Simulation summary

Compound & Symmetry & Case & Method & Remark & Result & observed \\
\hline
Ni₂PuSi₂ & I4/mmm & - & DFT (r2SCAN) & - & net moment 0.02 μB/atom & - \\
Cu₂₁Ir₂Ag & P2/m & - & r2SCAN+rVV10 & - & density of states within about 0.4 eV of the Fermi level 0.433 states/eV per atom & - \\
Li2UTe3 & C2/m & - & SevenNet-0 (machine-learned potential) & - & shear modulus (Hill average) 13.62 GPa; Young's modulus (Hill average) 35.09 GPa; Poisson's ratio (Hill average) 0.288; longitudinal speed of sound in a polycrystal 2.689 km/s; transverse speed of sound in a polycrystal 1.468 km/s; elastic Debye temperature 160.9 K & - \\
Re₂V₂Se₅Te₃ & P3m1 & - & MACE-MPA-0 (machine-learned potential) & doubtful: it includes the strain energy of another functional's geometry & energy of formation -0.26 eV/atom & - \\
Ga₄AuAg₂Sr & I4/mmm & uniaxial [001] strain of +3.6% & PET-OMat-S (machine-learned potential) & doubtful: it relaxed to a cell whose proportions differ from the given one's by over 8% & volume 22.0 Å³/atom & - \\
Mo₂Ta₂CN₃ & P3m1 & uniaxial [0001] strain of -0.5% & SCAN & - & density of states within about 0.2 eV of the Fermi level 0.304 states/eV per atom & - \\
MoSr₃O₆ & P2₁/c & - & DFT (r2SCAN) & - & volume 14.8 Å³/atom & - \\
Co₂IrTi₃ & P3̄m1 & - & DFT (r2SCAN) & - & calculated band gap 0.00 eV & - \\
Sc₂Te & P3̄m1 & - & r2SCAN+rVV10 & - & volume 26.1 Å³/atom & - \\
Cs₂TeCl₄Br₂ & I4/mmm & - & OFR2 & - & volume 32.3 Å³/atom & - \\
PdIr₅ & P3̄m1 & - & DFT (r2SCAN) & - & calculated band gap 0.00 eV & - \\
HfTi₃SSe₇ & Cm & - & rVV10 & - & energy of formation -1.17 eV/atom & - \\
Cs2LiInCl6 & Fm-3m & - & optPBE-vdW & - & mean electron mass 0.52 m_e & - \\
alpha-O & - & -4.5% (100) biaxial strain, out-of-plane dimension fixed & rVV10 & - & mean distance to the nearest neighbour 1.228 Å; shortest distance from O to its first shell of neighbours 1.228 Å; longest distance from O to its first shell of neighbours 1.228 Å & - \\
In₃Ta₅ & Cmmm & - & PET-OMAD-S (machine-learned potential) & - & lowest optical phonon at the zone centre (negative if imaginary) 91.23 cm⁻¹ & - \\
phenacite-type Ge₃N₄ & - & +2.4% [11̄00]/[112̄0] shear strain & DFT-PBEsol & - & mean electron mass 0.24 m_e & - \\
perovskite ScYO₃ & - & uniaxial [001] strain of -3% & HSE12s & - & onset of strong absorption (10 per μm) 7.062 eV; reflectance at 589 nm 10.80 %; refractive index at 589 nm 1.979; extinction coefficient at 589 nm 0.000; refractive index at 193 nm 2.444; extinction coefficient at 193 nm 0.000 & - \\
PbFeCu & P4/nmm & - & hybrid DFT (HSE06) & doubtful: it includes the strain energy of another functional's geometry & energy of formation 0.24 eV/atom & - \\
CoIrZrHf & F4̄3m & - & DFT (r2SCAN) & not the ground state & elastic constant C12 128.5 GPa; elastic constant C44 74.82 GPa; largest spin moment on one atom 1.693 μB; Poisson's ratio (Hill average) 0.317; longitudinal speed of sound in a polycrystal 4.662 km/s; transverse speed of sound in a polycrystal 2.415 km/s & - \\
NpB2C & R-3m & - & PET-OMat-S (machine-learned potential) & - & energy of formation -0.34 eV/atom & - \\
Nb₃Ta₄ & P6/mmm & lattice parameters set to Ta₄V₃ values & DFT-PBEsol & - & bulk modulus 312 GPa & - \\
HgZn₂S₂Te & I4̄m2 & under 3 GPa & hybrid DFT (HSE06) & - & calculated smallest direct gap 1.453 eV; hole mass (harmonic mean over directions) 0.263 m_e & - \\
3R-TaS₂ & - & uniaxial [11̄00] strain of -0.5% & rev-vdW-DF2 & - & density of states within about 0.2 eV of the Fermi level 0.776 states/eV per atom; mean Fermi velocity 2.619 10⁵ m/s; energy relative to the unstrained cell 0.289 meV/atom; uniaxial stress, positive in tension -0.876 GPa & - \\
β-cristobalite SiO₂ & I4̄2d & - & DD-RSH-CAM & - & calculated band gap 11.23 eV & SiO2 (amorphous, fused silica): band gap = 9.0 eV (298 K) \\